* tetragonal ordered Hf0.2Zr0.8N (I4/mmm), +2.25% biaxial strain parallel to (110): DFT (r2SCAN) mean atomic volume 12 A^3/atom
* rhombohedral ordered Sc0.4In0.4Al0.2N (R3m), R3m site ordering, fraction of unlike pairs = 12%: DFT (r2SCAN) mean atomic volume 11 A^3/atom